DFT results

[rev-vdW-DF2] Zn(C2H5)* + RuOF4* → Zn(C2H5)F* + RuOF3* on Ru(0001): dTS(Ru-F), breaking bond = 2.33 angstrom, forming Zn-F bond distance at the TS = 3.16 angstrom, magnitude of the TS imaginary frequency with the slab atoms held fixed = 83 1/cm, net adsorbate charge at the transition state from Bader analysis = -1.35 e, zero-point vibrational energy correction to the forward reaction barrier = -0.03 eV